formula; system; method; remark; result
zinc-blende InP; P_{In}–O_{P} pair, charge +1, C3v symmetry, local vibrational mode: the 6th highest of 7 found about its light atoms, in a phonon gap; r2SCAN meta-GGA; further local modes may be missing; "KE(defect P)/KE(mode) 0.50; fraction of the mode's kinetic energy on one P atom 2.27 Å from the defect P (largest among 3 such atoms) 0.08; fraction of the mode's kinetic energy on one P atom 2.27 Å from the defect P (2nd largest among 3 such atoms) 0.07; KE_atom/KE_mode for P at 2.27 Å from the defect P (rank 3 of 3 such atoms, largest share first) 0.06; highest single-atom kinetic energy fraction of the mode among 3 In neighbors at 2.17 Å from the defect O atom 0.02; kinetic energy distribution (KED) fraction for the 2nd most contributing of 3 In atoms located 2.17 Å from the defect O 0.02"
C-type Y2O3; H_{i}–Si_{Y} pair, charge +2, C1 symmetry, local vibrational mode: the 4th highest of 7, mainly a stretch of O-Si; r2SCAN meta-GGA; -; "modal KE fraction (O neighbour, 1.68 Å from defect Si) 0.43; KE(defect Si)/KE(mode) 0.42; modal KE fraction (O neighbour, 1.69 Å from defect Si) 0.07; tilt of the defect Si atom's oscillation direction away from ⟨110⟩ 15 degrees"
wurtzite GaN; Be_{i}–Ca_{Ga} pair, charge +1, C1 but nearly Cs symmetry, local vibrational mode: the highest of 9 found about its light atoms, mainly a stretch of N-Be; r2SCAN meta-GGA; further local modes may be missing; "KE(defect Be)/KE(mode) 0.67; modal KE fraction (N neighbour, 1.59 Å from defect Be) 0.29; inclination to the c axis of the motion of the beryllium atom in the defect 89 degrees"